HSE06 predicts that LiNaF2 in No. 123 has a computed smallest valence-to-conduction band separation at the same k-point of 9.50 eV.